Calculations on HfTiFe4 (P-3m1) with r²SCAN (remark: doubtful) yield a transverse speed of sound in a polycrystal of 3.155 km/s and an elastic Debye temperature of 433.4 K.
Calculations on CaMgC2N4 (R-3m) with r²SCAN yield a hole mass (harmonic mean over directions) of 1.108 m_e, a shear modulus (Hill average) of 21.94 GPa, a Young's modulus (Hill average) of 60.82 GPa, an elastic constant C11 of 115.1 GPa and an elastic constant C12 of 47.03 GPa.
With MGGAC, we obtain for Au3AgIn3Sb2 (I-4m2) a density of states within about 0.2 eV of the Fermi level of 0.272 states/eV per atom.
With r²SCAN, we obtain for Cd3SbI3 (Pm) a shear modulus (Hill average) of 5.87 GPa, a Young's modulus (Hill average) of 15.48 GPa, a Poisson's ratio (Hill average) of 0.317, a longitudinal speed of sound in a polycrystal of 2.142 km/s and a transverse speed of sound in a polycrystal of 1.108 km/s.